Simulation summary

[r²SCAN] T-CuLa2O4 in #139, (0 0 1) surface plane, O-terminated, with La beneath: perpendicular relaxation of the outermost oxygen atoms away from the slab's central plane = -0.10 Å